At the r2SCAN+rVV10 level, the reaction B(C2H5)3(g) → B(C2H5)2* + C2H5* (dissociative adsorption; B(C2H5)2 goes to the Al adatom and C2H5 to the Al rest atom) at an adatom and the nearest rest atom (bare Al and bare Al) on AlN(0001)-2x2 (clean, with Al adatoms) (1.00 nm² cell) shows a post-reaction bond distance R(B-Al) of the newly formed bond of 2.08 Å and a post-reaction bond distance R(C-Al) of the newly formed bond of 2.01 Å.